Calculated properties

cubic Y2O3, point defect O_{i}, charge 0, atom: Y with 7 O at 2.25 to 2.43 Å, 2.4 Å from the defect; PBEsol ΔSCF on r²SCAN geometries (remark: such values missed their lab check, which had only other elements); Y 3d XPS chemical shift vs. the equivalent site in the defect-free crystal: 0.16 eV; Y 3d binding energy minus its site-averaged value in the defect-free lattice: 0.13 eV
wurtzite GaN with 16.7% Dy on the cation sublattice, 0 GPa, Ga40Dy8N48 quasirandom supercell, single configuration, one polar domain; r²SCAN (remark: the same calculation in r2SCAN+rVV10 missed its lab check); d33: 6.5 pm/V; d31: -3.0 pm/V; d15: -4.0 pm/V; effective piezoelectric coefficient d33,f of a clamped film along c: 4.16 pm/V